Computed values

We ran PBEsol on the (001) surface of silicon after addition of 1 B and 2 Ga (geometry 187787) and found that its energy from the start is -2.89 eV.